Calculated properties

r²SCAN run on cubic PdTi6Sb (Pm-3) finished: near-Fermi-level density of states (DOS, window half-width ≈ 0.4 eV) = 1.064 states/eV per atom
SCAN+rVV10 run on rhombohedral AlBN2 (R3m), (11-20) slab, slab thickness = 8.5 Å (remark: doubtful: it includes the strain energy of another functional's geometry) finished: surface energy = 1.57 J/m^2
WC+SOC run on cubic Cr3W (Fm-3m), (110) slab, slab thickness = 10.3 Å finished: theoretical band gap Eg = 0.00 eV
Hartree-Fock run on monoclinic AlNbO4 (C2/m), Hf substituting for Al, 1 in 6 finished: net spin magnetisation per cell = 1 μB, maximum atom-resolved spin moment = 0.508 μB
DD-r2SCANH run on Na2ScCrSe4 (P2/m), Cl substituting for Se (next to 1 Cr, 3 Na and 2 Sc), 1 in 16 finished: theoretical occupied-unoccupied gap = 1.023 eV, net spin magnetisation per cell = 13 μB, maximum atom-resolved spin moment = 3.706 μB
MACE-MPA-0 (machine-learned potential) run on monoclinic Ti2In2O7 (C2/m), (110) slab, slab thickness = 5.2 Å finished: surface energy = 0.82 J/m^2
r2SCAN-L run on Zr2TiSnS8 (P2/m) finished: theoretical occupied-unoccupied gap = 0.045 eV
HSE06 run on α-MoNiO4, Fe incorporated on the Ni sublattice (site 2 of 2), sublattice concentration 1/4 (remark: doubtful: it includes the strain energy of another functional's geometry) finished: energy of substitution = -0.19 eV
r²SCAN run on Ir3PtGa4 (P4/mmm), (110) surface, 8.2 Å film finished: surface energy = 1.57 J/m^2
LDA run on orthorhombic MgSrSi (Pnma), (100) slab, slab thickness = 3.9 Å (remark: doubtful: it includes the strain energy of another functional's geometry) finished: surface energy = 1.00 J/m^2
TM run on rhombohedral AuCsF6 (R-3m) finished: theoretical band gap Eg = 2.78 eV
HSE06 run on rhombohedral Hg2CdMgTe4 (R3m), (11-20) slab, slab thickness = 9.2 Å finished: VBM depth below vacuum = 5.65 eV